Computed values

Formula & System & Functional & Remark & Result \\
\hline
Ca-doped polar orthorhombic HfO$_{2}$ (Pca2₁) with Ca on 3.12% of cation sites and charge-compensating vacancies on 1.56% of O sites & (111) layer, +2% biaxial strain, one quasi-random Hf$_{31}$CaO$_{63}$ structure, lowest polarization-inversion path found with no constraint on the path, 32 formula units & HSE06 on r2SCAN+rVV10 geometries & not checked against measurements; the path passes a structure below both polar states & switching barrier 36.5 meV per formula unit \\
Sc-doped polar orthorhombic ZrO$_{2}$ (Pca2₁) with Sc on 6.25% of cation sites and charge-compensating vacancies on 1.56% of O sites & (001) epitaxial film, biaxial strain of -1%, alloy modelled by one Zr$_{30}$Sc$_{2}$O$_{63}$ SQS, spatially uniform switching by oxygen transit through the metal planes, via Pbcm & r2SCAN & not checked against measurements & switching barrier 140.8 meV per formula unit; energy of the reversed state relative to the start, with the dopants left in place 1.5 meV per formula unit; spontaneous polarization (half the charge switched along c) 66.6 μC/cm² \\
polar o-HfO$_{2}$ with 6.25% of the cations replaced by Si & ε = -1% (biaxial), (111) film, Hf$_{30}$Si$_{2}$O$_{64}$ SQS supercell, uniform P reversal along the tetragonal-mediated path & PBEsol & not checked against measurements; the tetragonal structure is distorted & switching barrier 31.2 meV per formula unit; energy of the reversed state relative to the start, with the dopants left in place 8.8 meV per formula unit; spontaneous polarization (half the charge switched along c) 41.5 μC/cm² \\
Ca-doped polar orthorhombic ZrO$_{2}$ (Pca2₁) with Ca on 6.25% of cation sites and charge-compensating vacancies on 3.12% of O sites & fully relaxed at zero stress, one Zr$_{30}$Ca$_{2}$O$_{62}$ special quasirandom structure, uniform switching path that exchanges the polar and spacer layers & r2SCAN & not checked against measurements; the polar phase is strongly distorted; includes an atom's hop to another site & switching barrier 29.3 meV per formula unit; energy of the reversed state relative to the start, with the dopants left in place 13.7 meV per formula unit; spontaneous polarization (half the charge switched along c) 37.8 μC/cm² \\
polar orthorhombic (Pca21) ZrO2 with Ge on 6.25% of the cation sites & (001) film at -2% biaxial strain, one quasi-random Zr30Ge2O64 cell, uniform polarization reversal through the tetragonal structure & LDA & not checked against measurements & switching barrier 24.5 meV per formula unit; energy of the reversed state relative to the start, with the dopants left in place 9.6 meV per formula unit; spontaneous polarization (half the charge switched along c) 54.2 μC/cm² \\
polar orthorhombic (Pca21) ZrO2 & (001) film at +3% biaxial strain, lowest unconstrained path found for polarization reversal in 32 formula units & r2SCAN & not checked against measurements; the path passes a structure below both polar states; its saddle is one of uniform reversal & switching barrier 3.2 meV per formula unit \\
wurtzite AlN alloyed with Be and Si at 12.5% and 12.5% of the cation sites, respectively & zero stress, single Al$_{36}$Be$_{6}$Si$_{6}$N$_{48}$ SQS, lowest-energy unconstrained switching path found, 48 f.u. reversed & LDA & not checked against measurements & switching barrier 79.4 meV per formula unit \\
aluminum- and titanium-doped Pca2_1 ZrO$_{2}$ with the two dopants on 12.5% and 6.25% of the cation sites respectively and 3.12% of the O sites vacant for charge compensation & zero stress, single Zr$_{26}$Al$_{4}$Ti$_{2}$O$_{62}$ SQS, lowest-energy unconstrained switching path found, 32 f.u. reversed & PBEsol & not checked against measurements & switching barrier 4.9 meV per formula unit \\
wz-AlN with a cation-site Lu concentration of 8.33% & (0001) layer, +2% biaxial strain, one quasi-random Al$_{44}$Lu$_{4}$N$_{48}$ structure, lowest polarization-inversion path found with no constraint on the path, 48 formula units & r2SCAN+rVV10 & not checked against measurements & switching barrier 71.3 meV per formula unit \\
yttrium- and scandium-doped Pca2_1 ZrO$_{2}$ with the two dopants on 6.25% and 6.25% of the cation sites respectively and 3.12% of the O sites vacant for charge compensation & fully relaxed at zero stress, one Zr$_{28}$Y$_{2}$Sc$_{2}$O$_{62}$ special quasirandom structure, uniform switching path that exchanges the polar and spacer layers & HSE06 on r2SCAN+rVV10 geometries & not checked against measurements; a more distorted form of the stress-free polar phase is lower & switching barrier 20.4 meV per formula unit \\
HfO$_{2}$:(Nb,N) in the polar Pca2₁ phase, 6.25% cation-site Nb and 3.12% anion-site N & fully relaxed at zero stress, one Hf$_{30}$Nb$_{2}$O$_{62}$N$_{2}$ special quasirandom structure, uniform switching path that exchanges the polar and spacer layers & r2SCAN & not checked against measurements & switching barrier 53.7 meV per formula unit; energy of the reversed state relative to the start, with the dopants left in place 0.6 meV per formula unit; spontaneous polarization (half the charge switched along c) 52.7 μC/cm² \\
wurtzite AlN alloyed with Ca and Ta at 25% and 12.5% of the cation sites, respectively & stress-free, one Al$_{30}$Ca$_{12}$Ta$_{6}$N$_{48}$ SQS, homogeneous ferroelectric reversal along the path through the layered-hexagonal nonpolar reference & HSE06 on r2SCAN+rVV10 geometries & not checked against measurements & switching barrier 166.3 meV per formula unit \\
polar orthorhombic (Pca21) ZrO2 with Pb on 6.25% of the cation sites and compensating vacancies on 3.12% of the O sites & stress-free, one quasi-random Zr30Pb2O62 cell, uniform polarization reversal with oxygen crossing the cation planes, through Pbcm & LDA & not checked against measurements & switching barrier 115.0 meV per formula unit; energy of the reversed state relative to the start, with the dopants left in place 0.1 meV per formula unit; spontaneous polarization (half the charge switched along c) 62.7 μC/cm² \\
wz-AlN with a cation-site Y concentration of 41.7% & stress-free, one Al$_{28}$Y$_{20}$N$_{48}$ SQS, homogeneous ferroelectric reversal along the path through the layered-hexagonal nonpolar reference & LDA & not checked against measurements & switching barrier 125.2 meV per formula unit; energy of the reversed state relative to the start, with the dopants left in place -9.8 meV per formula unit \\
polar orthorhombic (Pca21) Hf0.5Zr0.5O2 with Ta on 6.25% of the cation sites and N on 3.12% of the anion sites & stress-free, one quasi-random Hf15Zr15Ta2O62N2 cell, uniform polarization reversal through the tetragonal structure & HSE06 on r2SCAN+rVV10 geometries & not checked against measurements & switching barrier 57.1 meV per formula unit \\
Ca-doped polar orthorhombic ZrO$_{2}$ (Pca2₁) with Ca on 3.12% of cation sites and charge-compensating vacancies on 1.56% of O sites & (001) epitaxial film, biaxial strain of 0%, alloy modelled by one Zr$_{31}$CaO$_{63}$ SQS, spatially uniform switching by oxygen transit through the metal planes, via Pbcm & r2SCAN & not checked against measurements & switching barrier 146.0 meV per formula unit; energy of the reversed state relative to the start, with the dopants left in place -0.1 meV per formula unit; spontaneous polarization (half the charge switched along c) 66.5 μC/cm² \\